Calculations on a (110)-oriented InN surface (F$\bar{4}$3m) (d$_{slab}$ = 3.6 Å) with CHGNet 0.3.0 (machine-learned potential) yield a γ$_{surf}$ of 0.7 J/m².
Calculations on a (001)-oriented C49 ZrSi$_2$ surface (d$_{slab}$ = 3.7 Å) with GGA-PBE (remark: doubtful: it includes the strain energy of another functional's geometry) yield a γ$_{surf}$ of 1.6 J/m².
With MACE-MPA-0 (machine-learned potential), we obtain for a (11$\bar{2}$0)-oriented TiNbN$_2$ surface (P$\bar{6}$m2) (d$_{slab}$ = 4.4 Å) a γ$_{surf}$ of 2.4 J/m².
Calculations on the (100) surface of Ti3MoSi2C6 (C2) (9.7 Å film) with r²SCAN+D3(BJ) (remark: doubtful: it includes the strain energy of another functional's geometry) yield a γ$_{surf}$ of 1.8 J/m².
Experimentally, MgO (Fm-3m) has a mean surface energy of 1 J/m² (298 K, in vacuum or inert gas). Calculations on a (10$\bar{1}$0)-oriented h-MgO surface (P6$_3$/mmc) (d$_{slab}$ = 12.1 Å) with RPBE (remark: doubtful: it includes the strain energy of another functional's geometry) yield a γ$_{surf}$ of 0.9 J/m².
With PBEsol+U, we obtain for the (110) surface of MgZnO2 (P4/mmm) (6.4 Å film) (remark: doubtful: it includes the strain energy of another functional's geometry) a γ$_{surf}$ of 1.1 J/m².
With vdW-DF-cx, we obtain for a (010)-oriented MgCdZn$_4$O$_6$ surface (Cm) (d$_{slab}$ = 15.1 Å) (remark: doubtful: it includes the strain energy of another functional's geometry) a γ$_{surf}$ of 1.3 J/m².
Calculations on the (110) surface of ScInN2 (P4/mmm) (9.1 Å film) with GGA-PBE (remark: doubtful: it includes the strain energy of another functional's geometry) yield a γ$_{surf}$ of 0.8 J/m².
Calculations on a (001)-oriented CaC2-type LaC$_2$ surface (d$_{slab}$ = 9.8 Å) with GGA-PBEsol yield a γ$_{surf}$ of 0.9 J/m².
With GGA-PBE, we obtain for the (010) surface of LuScAlN3 (Imm2) (6.8 Å film) (remark: doubtful: it includes the strain energy of another functional's geometry) a γ$_{surf}$ of 1.0 J/m².
Calculations on the (100) surface of orthorhombic PtSi (Pnma) (11.1 Å film) with PET-OMat-S (machine-learned potential) yield a γ$_{surf}$ of 1.3 J/m².
With WC, we obtain for a (111)-oriented GdTl$_3$ surface (Pm$\bar{3}$m) (d$_{slab}$ = 5.5 Å) (remark: doubtful: it includes the strain energy of another functional's geometry) a γ$_{surf}$ of 0.7 J/m².
As measured, VC (Fm-3m) has a mean surface energy of 1.35 J/m². Calculations on the (001) surface of rock-salt VC (Fm-3m) (18.8 Å film) with LDA (remark: doubtful: it includes the strain energy of another functional's geometry) yield a γ$_{surf}$ of 1.7 J/m².
Calculations on a (110)-oriented NbRu$_2$Al surface (P4/mmm) (d$_{slab}$ = 4.4 Å) with GGA-PBE yield a γ$_{surf}$ of 2.2 J/m².
With PET-OMat-S (machine-learned potential), we obtain for a (110)-oriented ZrGeTe$_4$ surface (Cmc2$_1$) (d$_{slab}$ = 11.5 Å) a γ$_{surf}$ of 0.5 J/m².
With r²SCAN, we obtain for the (11-20) surface of InGaAlP3 (P3m1) (5.9 Å film) (remark: doubtful: it includes the strain energy of another functional's geometry) a γ$_{surf}$ of 0.9 J/m².